Simulation summary

According to HSE06, the Rh_Hf defect in amorphous O0.6667Hf0.3333 (remark: this method failed its lab check; a learned potential made the glass) has a SD of the (0/-1) level above E_V over sites of 0.24 eV, a SD of the (-1/-2) level above E_V over sites of 0.48 eV, a SD of the (-2/-3) level above E_V over sites of 0.46 eV and a SD of the (-1/-3) level above E_V over sites of 0.30 eV.

At the HSE06 level, the Ru_Si defect in amorphous N-Si (42.9 at.% Si, balance N) (remark: this method failed its lab check in oxides; a learned potential made the glass; the carrier often lies away from the defect) shows a SD of the (+2/+1) level above E_V over sites of 0.24 eV.